Calculated properties

| formula | symmetry | system | functional | result |
|---|---|---|---|---|
| RhIrB₂ | No. 51 | - | DFT (r2SCAN) | ΔH_f -0.29 eV atom⁻¹ |
| In₂Zr₆C₃S₆ | No. 148 | (0001) facet | DFT (r2SCAN) | surface energy γ 0.08 J/m2 |
| K₂Zn₂₁Se₂₂ | No. 1 | - | r2SCAN+rVV10 | ρ 5.15 g/cm^3; energy relative to the most stable decomposition products 24 meV/atom; E_coh 3.00 eV atom⁻¹ |
| ErPt₄In | No. 216 | - | DFT (r2SCAN) | area fraction of {100} facets in the Wulff shape 22 % |
| ZrNi₄Ge₂ | No. 136 | - | DFT (LDA) | magnetization M 0.00 μ_B/atom |
| ordered SiSe₀.₂₅S₁.₇₅ | No. 66 | - | r2SCAN+rVV10 | ΔH_f -0.71 eV atom⁻¹ |
| RbMgBO₃ | No. 198 | - | DFT (r2SCAN) | magnetization M 0.00 μ_B/atom |
| Nd₂MgGeO₆ | No. 14 | - | hybrid DFT (HSE06) | ρ 6.96 g/cm^3; energy relative to the most stable decomposition products -2 meV/atom |
| SbAsS₃ | No. 62 | germanium dopant on an arsenic site (GeAs) | the study of a defect (r2SCAN+rVV10, against HSE06's band edges) | formation energy of the defect with the Fermi level at mid-gap, under growth conditions that favour it 0.39 eV |
| In₁₁(CN₂)₃N₉ | No. 157 | - | hybrid DFT (HSE06) | theoretical minimum direct band gap 1.40 eV |
| Sr₃IrO₆ | No. 206 | - | r2SCAN+rVV10 | bulk modulus B 105 GPa |
| Hf3Ta6Ge2C7 | P3m1 | - | r2SCAN+rVV10 | atomic volume 13.0 Å3/atom |
| HgTiO3 | R-3c | - | DFT (r2SCAN) | ρ 8.62 g/cm^3; energy relative to the most stable decomposition products 73 meV/atom; E_coh 4.82 eV atom⁻¹ |
| Pd2AlO6 | P2/m | - | DFT (r2SCAN) | atomic volume 10.0 Å3/atom |
| CrHg₈P₁₅ | No. 156 | - | DFT (r2SCAN) | bulk modulus B 28 GPa |
| La3Th2Ge3 | P63/mcm | - | DFT (r2SCAN) | ΔH_f -0.73 eV atom⁻¹ |
| sodium lanthanum oxide | No. 166 | - | hybrid DFT (HSE06) | theoretical minimum direct band gap 4.97 eV |
| Y₃N₂H₃ | No. 166 | (01-15) facet | DFT (r2SCAN) | surface energy γ 0.99 J/m2 |
| KW₂O₄F₅ | No. 15 | (001) facet | r2SCAN+rVV10 | E_vac − E_CBM (semilocal DFT) 6.02 eV; ionisation energy I at the semilocal level 9.34 eV |
| LiInN | No. 194 | - | DFT (r2SCAN) | magnetization M 0.00 μ_B/atom |
| Zn₃WN₄ | No. 215 | - | hybrid DFT (HSE06) | magnetization M 0.00 μ_B/atom |
| BiCu₁₆Hg₇InSi₇Te₃₂ | No. 111 | (001) facet | DFT (r2SCAN) | surface energy γ 0.35 J/m2 |
| Na₂₃Sb₇S₃₁ | No. 5 | (100) facet | DFT (r2SCAN) | surface energy γ 0.26 J/m2 |
| Ga₃CrO₆ | No. 11 | - | r2SCAN+U | magnetization M 0.00 μ_B/atom |